First-principles data

TPSS predicts that Co₃Ni (space group P6̄m2) has a calculated band-gap energy of 0.0 eV.